Crystal & Symmetry & System & Functional & Remark & net reaction energy per atom removed [eV] \\
\hline
surface-fluorinated rutile-type SnO2(110) with an areal F density of 9.3 nm⁻² & - & reaction Sn* + 4 F* + SiBr4(g) → Sn vacancy + SnF3Br(g) + SiFBr3(g) at a top Sn atom (originally bonded to 5 O and 1 F), 1.29 nm² surface cell & HSE06-D3(BJ)//r2SCAN+rVV10 & r2SCAN+rVV10 missed its lab check on which materials etch; sensitive to the slab's thickness & 4.62 \\
ScF3(100) (5-fold-coordinated site) & - & reaction Sc* + 3 F* + en(g) → Sc vacancy + ScF3(en)(g) (en = ethylenediamine) at a top Sc atom (originally bonded to 5 F), 1.62 nm² surface cell & RPBE//r2SCAN+rVV10 & not checked against measurements; includes a rearrangement of the surface; the vacancy's form may be peculiar to r2SCAN+rVV10 & 3.05 \\
GaF3(01-12) with one added GaF3 unit & - & reaction Ga* + 3 F* + 3 SiBr4(g) → GaBr3(g) + 3 SiFBr3(g) at the added Ga atom (originally bonded to 6 F), 2.01 nm² cell & ωB97M-V//r2SCAN+rVV10 & r2SCAN+rVV10 missed its lab check on which materials etch & -0.39 \\
(110)-oriented CoF2 surface & - & reaction Co* + 2 F* + 2 Hhfac(g) → Co vacancy + Co(hfac)2(g) + 2 HF(g) at a top Co atom (originally bonded to 5 F), 1.25 nm² surface cell & rev-vdW-DF2//r2SCAN+rVV10 & r2SCAN+rVV10 missed its lab check on which materials etch; another spin state is close in energy; its electronic state is in doubt & 1.68 \\
bare (100) facet of MgO & - & reaction Mg* + 2 CH3SH(g) → Mg vacancy holding 2 H + Mg(SCH3)2(g) at a top Mg atom (originally bonded to 5 O), 1.41 nm² surface cell & RPBE//r2SCAN+rVV10 & r2SCAN+rVV10 missed its lab check on which materials etch & 2.50 \\
F-terminated α-Al2O3(0001) (15.3 F/nm²) & - & reaction Al* + 3 F* + NH3(g) → Al vacancy + AlF2(NH2)(g) + HF(g) at a top Al atom (originally bonded to 3 O and 3 F), 1.37 nm² surface cell & rev-vdW-DF2//r2SCAN+rVV10 & r2SCAN+rVV10 missed its lab check on which materials etch & 4.83 \\
6-coordinate surface site on α-AlF3(01-12) & - & reaction Al* + 3 F* + 3 CH4(g) → Al vacancy + Al(CH3)3(g) + 3 HF(g) at a top Al atom (originally bonded to 6 F), 1.92 nm² surface cell & rev-vdW-DF2//r2SCAN+rVV10 & r2SCAN+rVV10 missed its lab check on which materials etch & 10.54 \\
(110) face of alpha-PdCl2 & - & reaction Pd* + 2 Cl* + THF(g) → Pd vacancy + PdCl2(THF)(g) at a top Pd atom (originally bonded to 4 Cl), 1.55 nm² surface cell & HSE06-D3(BJ)//r2SCAN+rVV10 & not checked against measurements & 4.36 \\
CaF2(111) & - & reaction Ca* + 2 F* + Zn(C2H5)2(g) → Ca vacancy + CaF(C2H5)(g) + ZnF(C2H5)(g) at a top Ca atom (originally bonded to 7 F), 1.52 nm² cell & ωB97M-V//r2SCAN+rVV10 & r2SCAN+rVV10 missed its lab check on which materials etch & 8.26 \\
HfF4(100) with one added HfF4 unit & - & reaction Hf* + 4 F* + 4 HCOOH(g) → Hf(HCOO)4(g) + 4 HF(g) at the added Hf atom (originally bonded to 6 F), 1.52 nm² cell & r2SCAN+rVV10 & this method missed its lab check on which materials etch & 2.71 \\
bare (100) facet of CoO & - & reaction Co* + 2 HCl(g) + CO(g) → Co vacancy holding 2 H + CoCl2(CO)(g) at a top Co atom (originally bonded to 5 O), 1.42 nm² surface cell & r2SCAN+rVV10 & not checked against measurements; a structure isn't fully relaxed; another spin state is close in energy & -0.70 \\
(100)-oriented AgCl surface & - & reaction Ag* + Cl* + HI(g) → Ag vacancy + AgI(g) + HCl(g) at a top Ag atom (originally bonded to 4 Cl), 1.81 nm² surface cell & r2SCAN+rVV10 & this method missed its lab check on which materials etch; the whole slab distorted, so it may not be the real surface & 2.45 \\
W(110) with an adatom & - & reaction W* + CO(g) → W(CO)(g) at the added W atom (originally bonded to 4 W), 1.77 nm² cell & r2SCAN+rVV10 & not checked against measurements & 5.83 \\
(111)-oriented BaF2 surface & - & reaction Ba* + 2 F* + 2 Ga(NMe2)3(g) → Ba vacancy + Ba(NMe2)2(g) + 2 GaF(NMe2)2(g) at a top Ba atom (originally bonded to 7 F), 1.48 nm² surface cell & HSE06-D3(BJ)//r2SCAN+rVV10 & r2SCAN+rVV10 missed its lab check on which materials etch & 7.78 \\
solid SnF4 & I4/mmm & etch reaction SnF4(s) + 2 Htfac(g) → SnF2(tfac)2(g) + 2 HF(g) (tfac = trifluoroacetylacetonate) & r2SCAN+rVV10 & - & 1.22 \\
solid MnCl2 & R-3m & etch reaction MnCl2(s) + en(g) → MnCl2(en)(g) (en = ethylenediamine) & rev-vdW-DF2//r2SCAN+rVV10 & only r2SCAN+rVV10 has a lab check's verdict & 0.14 \\